DFT results

Crystal, Symmetry, System, Method, Remark, Surface energy [J/m2], observed
Sn4AuNi (001), "P2_1/c, #14", 13.2 Å thick, r²SCAN, -, 0.38, -
SnLaMg2Ge (100), "I4mm, #107", 13.2 Å thick, HSE06, doubtful: it includes the strain energy of another functional's geometry, 1.07, -
InCdSbSe (11-20), "R3m, #160", 11.2 Å thick, r²SCAN, -, 0.36, -
Ca3RhCu, Pmmn, "(100) surface, 12.6 Å film", PBEsol, -, 0.90, -
In4ZnPd (101), "P4/mmm, #123", 3.7 Å thick, r²SCAN, -, 0.65, -
CdK2GeSe4 (001), "I-42m, #121", 6.8 Å thick, PET-MAD-S 1.6 (machine-learned potential), -, 0.68, -
MoNb7 (100), "I4/mmm, #139", 6.9 Å thick, MACE-MPA-0 (machine-learned potential), -, 2.15, -
Sr2V2O7, C2/m, "(110) surface, 5.9 Å film", CHGNet 0.3.0 (machine-learned potential), -, 0.45, -
Na3Sr2CaSb2Bi (010), "Amm2, #38", 7.0 Å thick, AM05, doubtful: it includes the strain energy of another functional's geometry, 0.70, -
La4AsTe3 (10-10), "R-3m, #166", 5.1 Å thick, SG4, doubtful: it includes the strain energy of another functional's geometry, 0.81, -
TiNb2C, P63/mmc, "(10-10) surface, 5.3 Å film", r²SCAN, -, 2.52, -
ZnSe, P42/mnm, "(100) surface, 10.3 Å film", PET-OMat-S+D3(BJ) (machine-learned potential), -, 0.37, "ZnSe (F-43m): surface energy 0.6 J/m² ((110) face, fracture energy, fracture experiments)"